Simulation summary

compound, symmetry, theory, remark, heat of formation [eV atom⁻¹]
Ru2PtAl4, R-3m, PBEsol, -, -0.6
Sc4TiTe3, Pm-3m, GAM, doubtful, 0.0
Ti5Ir6Cu, Immm, PBEsol, -, -0.8
GdSn, Pm-3m, PBEsol, -, -0.7